DFT results

formula, system, method, remark, result
wurtzite-structure AlN with 16.7% of its cation sites occupied by Sc, "single-domain (0001) epitaxial film, -2% biaxial strain, alloy modeled by one Al₄₀Sc₈N₄₈ SQS", DFT (PBEsol), not checked against measurements, "piezoelectric constant e33 1.51 C/m²; piezoelectric constant e31 -0.77 C/m²; piezoelectric constant e15 -0.45 C/m²; piezoelectric constant e31,f of a clamped film -1.38 C/m²"
wurtzite-structure Al₀.₆₇Sc₀.₃₃N with 16.7% of its cation sites occupied by In, "zero stress, single Al₂₄Sc₁₆In₈N₄₈ SQS, monodomain state", r2SCAN meta-GGA, not checked against measurements, "piezoelectric constant e33 2.16 C/m²; piezoelectric constant e31 -0.66 C/m²; piezoelectric constant e15 -0.26 C/m²; piezoelectric constant e31,f of a clamped film -1.94 C/m²"
polar o-ZrO₂ with 6.25% of the cations replaced by Ti, "one Zr₃₀Ti₂O₆₄ quasi-random supercell as a single-domain (001) film, equibiaxial strain of +3%, Voigt axes set with 1 on the long axis and 3 on the polarization vector counted from the fluorite structure", r2SCAN+rVV10, not checked against measurements, piezoelectric constant e33 -2.59 C/m²; piezoelectric constant e31 -4.11 C/m²; piezoelectric constant e32 -2.64 C/m²; piezoelectric constant e15 -0.77 C/m²; piezoelectric constant e24 0.51 C/m²
"HfO₂ in the polar orthorhombic Pca2_1 structure with Gd replacing 3.12% and Sc replacing 3.12% of the cations, charge-balanced by vacancies on 1.56% of the O sites", "fully relaxed, one Hf₃₀GdScO₆₃ special quasirandom structure (SQS), single-domain, x_1 along the long axis and x_3 along P, with P referenced to fluorite", DFT (PBEsol), not checked against measurements, piezoelectric constant e33 -1.23 C/m²; piezoelectric constant e31 -1.35 C/m²; piezoelectric constant e32 -1.26 C/m²; piezoelectric constant e15 -0.19 C/m²; piezoelectric constant e24 0.67 C/m²
wurtzite AlN with Mg on 8.33% of the cation sites and Ti on 8.33% of the cation sites, "stress-free, one quasi-random Al40Mg4Ti4N48 cell, single domain", DFT (PBEsol), not checked against measurements, "piezoelectric constant e33 1.93 C/m²; piezoelectric constant e31 -0.64 C/m²; piezoelectric constant e15 -0.29 C/m²; piezoelectric constant e31,f of a clamped film -1.41 C/m²"
wurtzite Al₀.₇₅Sc₀.₂₅N doped with Be on 18.8% of cation sites and charge-compensated by vacancies on 6.25% of the N sites, "zero stress, single Al₂₇Sc₁₂Be₉N₄₅ SQS, monodomain state", DFT-LDA, not checked against measurements, "piezoelectric constant e33 2.81 C/m²; piezoelectric constant e31 -0.66 C/m²; piezoelectric constant e15 -0.11 C/m²; piezoelectric constant e31,f of a clamped film -2.81 C/m²"
wurtzite-structure Al₀.₇₅Sc₀.₂₅N with 12.5% of its cation sites occupied by B, "zero stress, single Al₃₀Sc₁₂B₆N₄₈ SQS, monodomain state", DFT (PBEsol), not checked against measurements, "piezoelectric constant e33 2.99 C/m²; piezoelectric constant e31 -0.65 C/m²; piezoelectric constant e15 -0.22 C/m²; piezoelectric constant e31,f of a clamped film -2.47 C/m²"
wurtzite-structure Al₀.₆₇Sc₀.₃₃N with 8.33% of its cation sites occupied by La, "single-domain (0001) epitaxial film, -3% biaxial strain, alloy modeled by one Al₂₈Sc₁₆La₄N₄₈ SQS", r2SCAN+rVV10, not checked against measurements, "piezoelectric constant e33 1.72 C/m²; piezoelectric constant e31 -0.69 C/m²; piezoelectric constant e15 -0.71 C/m²; piezoelectric constant e31,f of a clamped film -1.49 C/m²"
HfO₂ in the polar orthorhombic Pca2_1 structure with V replacing 12.5% of the cations and 3.12% of the cation sites left empty for charge compensation, "fully relaxed, one Hf₂₇V₄O₆₄ special quasirandom structure (SQS), single-domain, x_1 along the long axis and x_3 along P, with P referenced to fluorite", r2SCAN meta-GGA, not checked against measurements, piezoelectric constant e33 -1.66 C/m²; piezoelectric constant e31 -2.55 C/m²; piezoelectric constant e32 -1.40 C/m²; piezoelectric constant e15 -0.51 C/m²; piezoelectric constant e24 0.64 C/m²
wurtzite-structure GaN with 4.17% of its cation sites occupied by B, "single-domain (0001) epitaxial film, +1% biaxial strain, alloy modeled by one Ga₄₆B₂N₄₈ SQS", r2SCAN+rVV10, not checked against measurements, "piezoelectric constant e33 0.86 C/m²; piezoelectric constant e31 -0.32 C/m²; piezoelectric constant e15 -0.22 C/m²; piezoelectric constant e31,f of a clamped film -0.53 C/m²"
"ZrO₂ in the polar orthorhombic Pca2_1 structure with Y replacing 6.25% and Ce replacing 3.12% of the cations, charge-balanced by vacancies on 1.56% of the O sites", "fully relaxed, one Zr₂₉Y₂CeO₆₃ special quasirandom structure (SQS), single-domain, x_1 along the long axis and x_3 along P, with P referenced to fluorite", r2SCAN+rVV10, not checked against measurements, piezoelectric constant e33 -1.47 C/m²; piezoelectric constant e31 -1.16 C/m²; piezoelectric constant e32 -1.78 C/m²; piezoelectric constant e15 -0.13 C/m²; piezoelectric constant e24 0.72 C/m²
In-substituted polar orthorhombic ZrO₂ with In on 6.25% of cation sites and 1.56% of the O sites vacant to compensate it, "one Zr₃₀In₂O₆₃ quasi-random supercell as a single-domain (001) film, equibiaxial strain of 0%, Voigt axes set with 1 on the long axis and 3 on the polarization vector counted from the fluorite structure", DFT-LDA, not checked against measurements, piezoelectric constant e33 -1.49 C/m²; piezoelectric constant e31 -0.98 C/m²; piezoelectric constant e32 -1.46 C/m²; piezoelectric constant e15 -0.07 C/m²; piezoelectric constant e24 0.75 C/m²
Al-substituted polar orthorhombic HfO₂ with Al on 6.25% of cation sites and 1.56% of the O sites vacant to compensate it, "one Hf₃₀Al₂O₆₃ quasi-random supercell as a single-domain (001) film, equibiaxial strain of +2%, Voigt axes set with 1 on the long axis and 3 on the polarization vector counted from the fluorite structure", r2SCAN+rVV10, not checked against measurements, piezoelectric constant e33 -1.79 C/m²; piezoelectric constant e31 -2.83 C/m²; piezoelectric constant e32 -1.63 C/m²; piezoelectric constant e15 -0.60 C/m²; piezoelectric constant e24 0.65 C/m²
wurtzite-structure BeO with 16.7% of its cation sites occupied by Mg, "zero stress, single Be₄₀Mg₈O₄₈ SQS, monodomain state", r2SCAN+rVV10, not checked against measurements, "piezoelectric constant e33 1.02 C/m²; piezoelectric constant e31 -0.42 C/m²; piezoelectric constant e15 -0.16 C/m²; piezoelectric constant e31,f of a clamped film -0.74 C/m²"
"ZnO (wurtzite, [V_O] = 2.08% of O sites, uncompensated)", "monodomain state, Zn₄₈O₄₇ cell at its equilibrium lattice parameters", r2SCAN meta-GGA, not checked against measurements, "piezoelectric constant e33 1.20 C/m²; piezoelectric constant e31 -0.60 C/m²; piezoelectric constant e15 -0.46 C/m²; piezoelectric constant e31,f of a clamped film -1.20 C/m²"
Y-substituted polar orthorhombic Hf₀.₂₅Zr₀.₇₅O₂ with Y on 12.5% of cation sites and 3.12% of the O sites vacant to compensate it, "fully relaxed, one Zr₂₁Hf₇Y₄O₆₂ special quasirandom structure (SQS), single-domain, x_1 along the long axis and x_3 along P, with P referenced to fluorite", DFT-LDA, not checked against measurements; a more distorted form of the stress-free polar phase is lower, piezoelectric constant e33 -0.80 C/m²; piezoelectric constant e31 0.86 C/m²; piezoelectric constant e32 -0.89 C/m²; piezoelectric constant e15 0.32 C/m²; piezoelectric constant e24 0.95 C/m²